In4GaAlSb6 [C2], Tl substituting for In (site 1 of 4), 1 in 12
functional: DFT-r2SCAN
remark: doubtful: the cells may differ in a second way, such as a distortion that only some of them made, so their differences needn't come from the stated change
DOS within ~0.4 eV of E_F: 0.379 states/eV per atom